Simulation summary

## monoclinic hafnium oxide, Sn incorporated on the Hf sublattice (Sn(Hf)), overall spin moment 1 μB when the defect charge is -1, 0 μB when it is -2
r2SCAN results
remark: one charge is never the lowest (negative U); such energies were too low in their lab check
E_abs for electron photoemission to the conduction band from q = -2 (vertical): 2.06 eV